{"formula": "the reaction H2* → 2 H* on Rh(111) precovered with 2.5 (MeCp) per nm²", "case": "1.57 nm² cell", "xc": "rev-vdW-DF2", "remark": "this method missed its lab check on clean surfaces' barriers; no saddle, as the path falls straight to the products", "maximum energy along the proposed path relative to the separately adsorbed products [eV]": 0.80}